DFT results

When La2Pd2Sn (space group P4/mbm) is calculated with r2SCAN (remark: metallic, and in good metals electrons carry most of the heat), the bulk modulus divided by modulus of rigidity is 2.72, the P-wave velocity VP is 3.81 km s⁻¹, the transverse elastic wave velocity vt is 1.89 km s⁻¹, the vm is 2.12 km s⁻¹, the Debye temperature (ΘD) is 217 K and the minimum lattice thermal conductivity κ_min is 0.50 W/m-K.

We ran r2SCAN on Ca3Au4In2 (space group C2/m) and found that its perceptual lightness L* is 81, its a* value is -5, its b* value is 2 and its colour coordinate C* (CIELAB) is 5.